First-principles data

| crystal | symmetry | theory | calculated band gap [eV] |
|---|---|---|---|
| orthorhombic cadmium manganese tin sulfide (CdMnSnS$_4$) | Imma | DFT-HSE06 | 0.58 |
| K2Na2AcO4 | C2/m | DFT-HSE06 | 0.54 |
| PaCaK2Se4 | P2/m | DFT-HSE06 | 2.21 |
| SrAg2SnSe3S | P1 | DFT-HSE06 | 0.72 |
| CaPbF6 | Fm-3m | DFT-HSE06 | 5.99 |
| monoclinic CoZn$_2$PoO$_6$ | C2/c | r2SCAN+U | 0.07 |
| rhombohedral calcium silver bromide (CaAg$_4$Br$_8$) | R-3m | DFT-HSE06 | 0.00 |
| RhAg2NaCl8 | P-1 | DFT-HSE06 | 1.38 |